HSE06+SOC gives 2-MnP4 in P-1 a undoped Seebeck coefficient with scattering by density of states (900 K) of -629 μV/K.

HSE06+SOC predicts that ordered Ge0.1875Si0.8125 in P1 has a undoped Seebeck coefficient with scattering by density of states (900 K) of 82 μV/K.

HSE06+SOC predicts that potassium rhodizonate (KC3O3) has a undoped Seebeck coefficient with scattering by density of states (900 K) of 184 μV/K.

HSE06+SOC predicts that NaCuZrS3 in Cmcm has a undoped Seebeck coefficient with scattering by density of states (600 K) of 336 μV/K.

r²SCAN+SOC gives β-GaS a undoped Seebeck coefficient with scattering by density of states (900 K) of 293 μV/K.

HSE06+SOC predicts that BaAl2Te4 in P4/nbm has a undoped Seebeck coefficient with scattering by density of states (900 K) of -1057 μV/K.

r²SCAN+SOC gives In2WO6 in P4_2/mnm a undoped Seebeck coefficient with scattering by density of states (900 K) of -1093 μV/K.

HSE06+SOC gives TaNiB2 in Pnma a undoped Seebeck coefficient with scattering by density of states (300 K) of -6 μV/K.

r²SCAN+SOC gives Ca3P2 in C2/m a undoped Seebeck coefficient with scattering by density of states (900 K) of -379 μV/K.

r²SCAN+SOC gives In6S7 in P2_1/m (remark: The undoped crystal's own electrons and holes change the coefficient by 10 μV/K or more up to 10¹⁸ per cm³ at 600 K and up to 10¹⁹ at 900 K, and the second set's often at heavier doping and lower temperature too. Those values, of which some even have their sign reversed, hang on the gap, and on giving electrons and holes the same relaxation time. r2SCAN usually makes a gap too narrow. HSE06 gives these bands a gap of 0.81 eV) a undoped Seebeck coefficient with scattering by density of states (600 K) of 2 μV/K.

r²SCAN+SOC gives Ta2NiSe7 in C2/m (remark: The undoped crystal's own electrons and holes change the coefficient by 10 μV/K or more up to 10²⁰ per cm³ at 300 K, up to 10²¹ at 600 K and up to 10²¹ at 900 K, and the second set's often at heavier doping and lower temperature too. Those values, of which some even have their sign reversed, hang on the overlap, and on giving electrons and holes the same relaxation time. r2SCAN can close a real gap. HSE06 gives these bands no gap) a undoped Seebeck coefficient with scattering by density of states (300 K) of -15 μV/K.

r²SCAN+SOC gives Ca2CdAs2 in Cmc21 a undoped Seebeck coefficient with scattering by density of states (600 K) of -866 μV/K.

r²SCAN+SOC gives ZrGeTe in P4/nmm (remark: The undoped crystal's own electrons and holes change the coefficient by 10 μV/K or more up to 10²¹ per cm³ at 300 K, up to 10²¹ at 600 K and up to 10²¹ at 900 K, and the second set's often at heavier doping and lower temperature too. Those values, of which some even have their sign reversed, hang on the overlap, and on giving electrons and holes the same relaxation time. r2SCAN can close a real gap. HSE06 gives these bands no gap) a undoped Seebeck coefficient with scattering by density of states (300 K) of 8 μV/K.

r²SCAN+SOC predicts that Hf2TiS6 in C2/m (remark: The undoped crystal's own electrons and holes change the coefficient by 10 μV/K or more up to 10¹⁸ per cm³ at 600 K and up to 10¹⁹ at 900 K, and the second set's often at heavier doping and lower temperature too. Those values hang on the gap, and on giving electrons and holes the same relaxation time. r2SCAN usually makes a gap too narrow. HSE06 gives these bands a gap of 1.28 eV) has a undoped Seebeck coefficient with scattering by density of states (300 K) of 201 μV/K.

HSE06+SOC predicts that vacancy-ordered double perovskite Rb2PtI6 has a undoped Seebeck coefficient with scattering by density of states (600 K) of -753 μV/K and a undoped Seebeck coefficient with scattering by density of states (900 K) of -527 μV/K.

HSE06+SOC predicts that BaAgAs in P63/mmc has a undoped Seebeck coefficient with scattering by density of states (300 K) of -251 μV/K.